cubic Al2 Y1 (space group Fd-3m) by PET-OMAD-S (machine-learned potential) => volume per atom 19.8 Å3/atom
tetragonal ordered ZnS0.5Se0.5 (space group P-4m2) by DFT-r2SCAN => crystal density 4.760 g/cm³, mean NN distance 2.373 Å, lattice parameter a 3.905 Å, c-axis lattice parameter 5.531 Å, minimum nearest-neighbour distance for Zn 2.353 Å